DFT results

According to DD-PBE0 on HSE06 geometries, an oxygen vacancy next to a germanium vacancy (VO–VGe) in alpha-quartz GeO2 (charge +1, spin 1/2, about C1 symmetry, nucleus: Ge with 4 O at 1.74 to 1.75 Å, 4.42 Å from the atom with the most spin) has a nuclear quadrupole coupling constant CQ of ⁷³Ge of 7.12 MHz and a net spin within the atom's Voronoi cell of 0.000 electrons.